Calculated properties

Ba6Au3Sb2As (space group Immm)
functional: MGGAC
remark: doubtful
electron effective mass m*: 0.21 m₀

Hf3 S4 Se2 (space group P31m)
functional: rev-vdW-DF2
electron effective mass m*: 0.56 m₀

ordered Cd0.5Mg0.375Zn0.125S0.25Te0.75 (space group Cm)
functional: r2SCAN
electron effective mass m*: 0.16 m₀

ordered Cs0.75K0.25AcCl4 (space group R-3m)
functional: PBEsol
electron effective mass m*: 0.95 m₀

Ba2SrCaSeS3 (space group Pm)
functional: PBEsol
remark: doubtful
electron effective mass m*: 0.42 m₀

BaMg2Bi2 (space group I4/mmm)
functional: mBEEF
electron effective mass m*: 0.22 m₀

As1 Bi5 Sb2 Se4 Te8 (space group Pm)
functional: r2SCAN+D3(BJ)
electron effective mass m*: 0.20 m₀

IrPTe (space group P21/c)
functional: vdW-DF-C09
electron effective mass m*: 0.77 m₀

ordered Sn0.8Ge0.2S0.2Se1.8 (space group Cm)
functional: HSE06+D3(BJ)
electron effective mass m*: 0.41 m₀

KBa2BiO5 (space group Immm)
functional: HISS+SOC
electron effective mass m*: 0.70 m₀

Ge1 I1 K1 O6 (space group P312)
functional: r2SCAN
electron effective mass m*: 0.63 m₀

Hf1 Pt1 S6 Sn1 (space group P312)
functional: LDA
electron effective mass m*: 0.98 m₀